Calculated properties

crystal & symmetry & system & functional & remark & result \\
\hline
ordered MgZr$_{0.5}$Ti$_{0.5}$Ni$_2$Bi$_2$ & I$\bar{4}$ & - & PET-OMat-S (machine-learned potential) & - & transverse sound velocity v$_t$ of the polycrystalline aggregate 2.355 km s⁻¹; θ$_D$ from elastic constants 288.0 K \\
BaMgAu & P-6m2 & - & hybrid DFT (HSE06) & - & mean density of states in a window of roughly ±0.4 eV centred on E$_F$ 0.654 states/eV per atom \\
TiS$_2$ & - & Ti-site Ta (Ta$_{\mathrm{Ti}}$) in a sheet, 6.25% Ta & GFN1-xTB (tight binding) & - & mean density of states in a window of roughly ±0.4 eV centred on E$_F$ 1.577 states/eV per atom \\
Al$_3$Cu$_2$ & P$\bar{3}$m1 & Al-site Sb (Sb$_{\mathrm{Al}}$) (6-fold site), 1 in 18 & DFT (r2SCAN) & - & mean density of states in a window of roughly ±0.4 eV centred on E$_F$ 0.247 states/eV per atom \\
ordered ZnS$_{0.8}$Se$_{0.2}$ & I$\bar{4}$m2 & (1 0 0) surface plane, 5.7 Å film & hybrid DFT (HSE06) & - & electron affinity 3.21 eV \\
Ge$_2$AlTaO$_6$ & - & Ge-site Bi (Bi$_{\mathrm{Ge}}$) in a sheet, 1 in 6 & DFT-LDA & - & cell spin magnetic moment 1 μB; highest spin magnetic moment among all atomic sites 0.460 μB \\
ZrLa$_2$CaO$_6$ & R$\bar{3}$ & (11$\bar{2}$0) surface plane, 6.0 Å film & MACE-MPA-0 (machine-learned potential) & - & specific surface energy 0.70 J m⁻² \\
Pd$_9$Ta$_2$Mg & P4/mmm & - & r²SCAN+D3(BJ) & - & mean density of states in a window of roughly ±0.4 eV centred on E$_F$ 0.429 states/eV per atom \\
ZrLa$_6$O$_{12}$ & R$\bar{3}$ & neutral native O interstitial (O$_{\mathrm{i}}$), 38-atom cell & DFT (r2SCAN) & - & mean density of states in a window of roughly ±0.4 eV centred on E$_F$ 0.918 states/eV per atom \\
Al$_4$Ru$_5$Co$_3$Ta$_4$ & P$\bar{4}$3m & - & DFT-LDA & doubtful: it includes the strain energy of another functional's geometry & mixing energy relative to TaCo$_2$Al and TaRu$_2$Al in the Fm$\bar{3}$m structure 55.08 meV atom⁻¹ \\
Cd2Zn4S5Se & Cm & neutral Se interstitial, 36-atom cell & hybrid DFT (HSE06) & - & calculated largest gap near E$_F$ 2.160 eV; calculated gap between the highest occupied and lowest unoccupied levels 2.160 eV \\
ordered Mg$_{0.5}$Cd$_{0.25}$Zn$_{0.25}$O & I$\bar{4}$2m & (1 0 0) surface plane, 9.4 Å film & vdW-DF2 & doubtful: the gap is so narrow that the bands may be crossed or inverted & calculated E$_g$ 0.12 eV \\
PtMo$_4$Ta$_5$ & P4/mmm & (1 1 0) surface plane, 6.8 Å film & r²SCAN+SOC & doubtful & mean density of states in a window of roughly ±0.2 eV centred on E$_F$ 0.837 states/eV per atom \\
GaNi$_4$V & P$\bar{1}$ & - & DFT (PBEsol) & doubtful: it relaxed to a cell whose proportions differ from the given one's by over 8% & θ$_D$ from elastic constants 450.5 K \\
Ga$_2$Sr$_2$BaSi$_2$ & Immm & (0 1 0) surface plane, 12.1 Å film & DFT (r2SCAN) & - & work function Φ 3.42 eV \\
MAX-phase GaNb$_2$C & - & Nb-site Pb (Pb$_{\mathrm{Nb}}$), 1 in 16 & DFT (PBEsol) & - & mean density of states in a window of roughly ±0.4 eV centred on E$_F$ 0.433 states/eV per atom \\